DFT results

HSE06 predicts that the (010) facet of orthorhombic Al$_{2}$As$_{5}$GaIn$_{2}$ [#44] (4.1 Å thick film) has a calculated smallest direct gap of 2.155 eV. HISS+SOC gives a two-dimensional (2D) nanosheet of tetragonal F$_{4}$In$_{2}$Pb [#139] (3 layers thick) a calculated smallest direct gap of 2.431 eV.